Simulation summary

Formula, Space group, Case, Method, Remark, Result
TaIrCo4, F-43m, "Zn substituting for Co, 1 in 16", DFT (PBEsol), -, a 6.598 Å; average bond length at the dopant site (6 nearest neighbors) 2.360 Å; change in cell volume per atom 0.611 %
ZrSnSe4, P21/m, "free-standing 2D crystal, layer count 1", r2SCAN+D3(BJ), -, electron affinity (EA) 5.22 eV
IrRh, R-3m, "neutral Ir vacancy, 32-atom cell", HSE06 hybrid DFT, -, mean density of states in a window of roughly ±0.4 eV centred on E_F 0.801 states/eV per atom
Mg9In4, I4/m, "calcium incorporated on the magnesium sublattice (CaMg) (site 3 of 3), site fraction 1/27", HSE06 hybrid DFT, -, ΔE_sub -0.21 eV
Ti3Sn6S6P2Se10, Cm, two widely spaced dopants, HSE06+D3(BJ), -, mean density of states in a window of roughly ±0.4 eV centred on E_F 0.096 states/eV per atom
Ti2STe3, Pm, -, rMS-RPBEl, -, mean density of states in a window of roughly ±0.2 eV centred on E_F 0.336 states/eV per atom
Pt4Cu2Al9, P3m1, "neutral aluminum vacancy defect (VAl) (site 8 of 9), 45-site supercell", r2SCAN meta-GGA, -, mean radial shift ⟨Δr⟩ of the defect's first neighbours (negative if inward) -0.069 Å; maximum atomic displacement in the host lattice 0.250 Å
PtSiS, -, "(100) thin film, thickness ≈ 9 Å, Se substituted for the outermost S", DFT (PBEsol), -, VBM depth below vacuum 4.87 eV
Ti3AlC2, P63/mmc, "magnesium incorporated on the titanium sublattice (MgTi) (6-fold site), site fraction 1/24", DFT-LDA, -, mean density of states in a window of roughly ±0.4 eV centred on E_F 0.323 states/eV per atom
CaAgGe2, Pnma, "yttrium incorporated on the calcium sublattice (YCa), site fraction 1/8", r2SCAN+SOC, doubtful: it includes the strain energy of another functional's geometry, ΔE_sub -0.37 eV
RuRhAlSi, F-43m, "(1 1 0) surface plane, 6.2 Å slab", DFT (PBEsol), -, vacuum work function 4.90 eV
HfO2, C2/m, "(100) surface, 10.3 Å film", WC, doubtful: it includes the strain energy of another functional's geometry, surface energy per unit area 1.08 J/m2